Si–F group in place of an Si–O• dangling bond near the interface of amorphous SiO2 on monolayer MoS2, 3.4 Å into the a-SiO2 from interface 2 by HISS (remark: one site in one model; not checked against measurements) → passivation reaction energy (negative if exothermic) exchanging atoms with F2 molecules and O2 molecules (Fermi level at mid-gap of monolayer MoS2) -3.87 eV